scalar-relativistic ωB97M-V predicts that the isolated neutral Tc–Cd diatomic system (lowest state found, referenced to the free atoms) (remark: not checked against measurements) has an E_int at R = 2.4 Å of 0.472 eV and an E_int at R = 2.6 Å of 0.021 eV.
scalar-relativistic Hartree-Fock gives the isolated neutral Li–I diatomic system (lowest state found, referenced to the free atoms) (remark: not checked against measurements) an E_int at R = 0.35 Å of 934.2 eV, an E_int at R = 0.4 Å of 676.4 eV, an E_int at R = 0.45 Å of 507.4 eV, an E_int at R = 0.5 Å of 388.9 eV, an E_int at R = 0.6 Å of 234.2 eV and an E_int at R = 0.7 Å of 143.7 eV.
scalar-relativistic MP2 gives the isolated neutral Mg–Ru diatomic system (lowest state found, referenced to the free atoms) (remark: not checked against measurements) an E_int at R = 2.4 Å of -0.700 eV.
scalar-relativistic PBE0 gives the isolated neutral C–Ta diatomic system (lowest state found, referenced to the free atoms) (remark: not checked against measurements) an E_int at R = 0.5 Å of 665.5 eV, an E_int at R = 0.6 Å of 369.5 eV and an E_int at R = 0.7 Å of 210.5 eV.
scalar-relativistic PBE0 gives the isolated neutral Co–Ir diatomic system (lowest state found, referenced to the free atoms) (remark: not checked against measurements) an E_int at R = 0.35 Å of 7421.4 eV, an E_int at R = 0.4 Å of 5012.0 eV, an E_int at R = 0.45 Å of 3504.6 eV, an E_int at R = 0.5 Å of 2517.6 eV, an E_int at R = 0.6 Å of 1346.6 eV and an E_int at R = 0.7 Å of 728.4 eV.
scalar-relativistic ωB97M-V predicts that the isolated neutral Nb–Tl diatomic system (lowest state found, referenced to the free atoms) (remark: not checked against measurements) has an E_int at R = 0.35 Å of 11094.9 eV, an E_int at R = 0.4 Å of 7636.1 eV, an E_int at R = 0.45 Å of 5335.8 eV, an E_int at R = 0.5 Å of 3811.3 eV, an E_int at R = 0.6 Å of 2097.4 eV and an E_int at R = 0.7 Å of 1228.2 eV.
scalar-relativistic CCSD(T) gives an isolated pair of neutral Cl and Lu atoms (lowest electronic state found, relative to the separate atoms) (remark: not checked against measurements) an E_int at R = 1.2 Å of 54.84 eV, an E_int at R = 1.3 Å of 35.44 eV, an E_int at R = 1.4 Å of 22.27 eV, an E_int at R = 1.5 Å of 13.20 eV, an E_int at R = 1.6 Å of 6.832 eV and an E_int at R = 1.8 Å of -0.740 eV.
scalar-relativistic PBE0 gives the isolated neutral Be–Ir diatomic system (lowest state found, referenced to the free atoms) (remark: not checked against measurements; lacks spin-orbit coupling, which matters here) an E_int at R = 0.7 Å of 159.5 eV, an E_int at R = 0.8 Å of 94.43 eV, an E_int at R = 0.9 Å of 56.41 eV, an E_int at R = 1 Å of 33.89 eV, an E_int at R = 1.1 Å of 20.39 eV and an E_int at R = 1.2 Å of 12.14 eV.
scalar-relativistic ωB97M-V predicts that an isolated pair of neutral Ne and Tc atoms (lowest electronic state found, relative to the separate atoms) (remark: not checked against measurements) has an E_int at R = 1.8 Å of 2.772 eV, an E_int at R = 2 Å of 1.328 eV, an E_int at R = 2.2 Å of 0.706 eV, an E_int at R = 2.4 Å of 0.417 eV, an E_int at R = 2.6 Å of 0.257 eV and an E_int at R = 2.8 Å of 0.151 eV.
scalar-relativistic r²SCAN predicts that an isolated pair of neutral Si and Ca atoms (lowest electronic state found, relative to the separate atoms) (remark: not checked against measurements) has an E_int at R = 0.45 Å of 896.2 eV, an E_int at R = 0.5 Å of 666.6 eV, an E_int at R = 0.6 Å of 398.7 eV, an E_int at R = 0.7 Å of 260.2 eV, an E_int at R = 0.8 Å of 178.7 eV and an E_int at R = 0.9 Å of 121.5 eV.
scalar-relativistic LDA predicts that an isolated pair of neutral Mn and Fe atoms (lowest electronic state found, relative to the separate atoms) (remark: not checked against measurements) has an E_int at R = 1.8 Å of -1.930 eV, an E_int at R = 2 Å of -1.792 eV and an E_int at R = 2.2 Å of -2.008 eV.
scalar-relativistic LDA gives the isolated neutral He–Hf diatomic system (lowest state found, referenced to the free atoms) (remark: not checked against measurements) an E_int at R = 0.35 Å of 655.8 eV, an E_int at R = 0.4 Å of 462.9 eV, an E_int at R = 0.45 Å of 333.5 eV and an E_int at R = 0.5 Å of 244.2 eV.
scalar-relativistic MP2 predicts that the isolated neutral Cl–Zn diatomic system (lowest state found, referenced to the free atoms) (remark: not checked against measurements) has an E_int at R = 0.5 Å of 991.0 eV, an E_int at R = 0.6 Å of 542.7 eV, an E_int at R = 0.7 Å of 301.0 eV, an E_int at R = 0.8 Å of 176.6 eV, an E_int at R = 0.9 Å of 109.3 eV and an E_int at R = 1 Å of 69.90 eV.
scalar-relativistic LDA gives an isolated pair of neutral Si and Cs atoms (lowest electronic state found, relative to the separate atoms) (remark: not checked against measurements) an E_int at R = 2 Å of 2.604 eV, an E_int at R = 2.2 Å of 0.564 eV, an E_int at R = 2.4 Å of -0.388 eV, an E_int at R = 2.6 Å of -1.200 eV and an E_int at R = 2.8 Å of -1.694 eV.
scalar-relativistic r²SCAN predicts that the isolated neutral K–Tl diatomic system (lowest state found, referenced to the free atoms) (remark: not checked against measurements) has an E_int at R = 0.3 Å of 8847.9 eV, an E_int at R = 0.35 Å of 5963.5 eV, an E_int at R = 0.4 Å of 4129.8 eV, an E_int at R = 0.45 Å of 2932.4 eV, an E_int at R = 0.5 Å of 2139.3 eV and an E_int at R = 0.6 Å of 1218.7 eV.
scalar-relativistic Hartree-Fock gives an isolated pair of neutral P and Cu atoms (lowest electronic state found, relative to the separate atoms) (remark: not checked against measurements) an E_int at R = 1.1 Å of 37.04 eV, an E_int at R = 1.2 Å of 24.41 eV, an E_int at R = 1.3 Å of 16.17 eV, an E_int at R = 1.4 Å of 10.56 eV, an E_int at R = 1.5 Å of 6.759 eV and an E_int at R = 1.6 Å of 4.176 eV.
scalar-relativistic Hartree-Fock predicts that the isolated neutral Mn–Br diatomic system (lowest state found, referenced to the free atoms) (remark: not checked against measurements) has an E_int at R = 1.2 Å of 51.00 eV, an E_int at R = 1.3 Å of 33.83 eV, an E_int at R = 1.4 Å of 22.55 eV, an E_int at R = 1.5 Å of 14.95 eV, an E_int at R = 1.6 Å of 9.386 eV and an E_int at R = 1.8 Å of 2.325 eV.
scalar-relativistic r²SCAN predicts that the isolated neutral Be–Te diatomic system (lowest state found, referenced to the free atoms) (remark: not checked against measurements) has an E_int at R = 0.9 Å of 67.47 eV, an E_int at R = 1 Å of 44.66 eV, an E_int at R = 1.1 Å of 29.92 eV, an E_int at R = 1.2 Å of 19.79 eV, an E_int at R = 1.3 Å of 12.56 eV and an E_int at R = 1.4 Å of 7.350 eV.
scalar-relativistic PBE0 gives the isolated neutral Mg–Ge diatomic system (lowest state found, referenced to the free atoms) (remark: not checked against measurements) an E_int at R = 0.5 Å of 767.0 eV, an E_int at R = 0.6 Å of 452.7 eV, an E_int at R = 0.7 Å of 269.9 eV, an E_int at R = 0.8 Å of 160.5 eV, an E_int at R = 0.9 Å of 98.57 eV and an E_int at R = 1 Å of 63.09 eV.
scalar-relativistic LDA gives the isolated neutral Ne–Pt diatomic system (lowest state found, referenced to the free atoms) (remark: not checked against measurements; lacks spin-orbit coupling, which matters here) an E_int at R = 0.9 Å of 135.4 eV, an E_int at R = 1 Å of 83.67 eV, an E_int at R = 1.1 Å of 51.17 eV, an E_int at R = 1.2 Å of 30.84 eV, an E_int at R = 1.3 Å of 18.32 eV and an E_int at R = 1.4 Å of 10.74 eV.
scalar-relativistic MP2 gives an isolated pair of neutral Rh and Pt atoms (lowest electronic state found, relative to the separate atoms) (remark: not checked against measurements; lacks spin-orbit coupling, which matters here) an E_int at R = 1.1 Å of 155.5 eV, an E_int at R = 1.2 Å of 96.14 eV, an E_int at R = 1.3 Å of 59.62 eV, an E_int at R = 1.4 Å of 35.52 eV, an E_int at R = 1.5 Å of 20.25 eV and an E_int at R = 1.6 Å of 10.66 eV.
scalar-relativistic LDA gives the isolated neutral Li–Rh diatomic system (lowest state found, referenced to the free atoms) (remark: not checked against measurements) an E_int at R = 0.8 Å of 56.71 eV, an E_int at R = 0.9 Å of 33.14 eV, an E_int at R = 1 Å of 18.89 eV, an E_int at R = 1.1 Å of 10.39 eV, an E_int at R = 1.2 Å of 5.403 eV and an E_int at R = 1.3 Å of 2.513 eV.
scalar-relativistic r²SCAN predicts that an isolated pair of neutral Co and Os atoms (lowest electronic state found, relative to the separate atoms) (remark: not checked against measurements) has an E_int at R = 0.8 Å of 400.2 eV and an E_int at R = 0.9 Å of 230.4 eV.
scalar-relativistic PBE0 predicts that the isolated neutral Kr–Ba diatomic system (lowest state found, referenced to the free atoms) (remark: not checked against measurements) has an E_int at R = 0.8 Å of 600.6 eV, an E_int at R = 0.9 Å of 386.6 eV, an E_int at R = 1 Å of 261.3 eV, an E_int at R = 1.1 Å of 182.3 eV, an E_int at R = 1.2 Å of 129.3 eV and an E_int at R = 1.3 Å of 92.32 eV.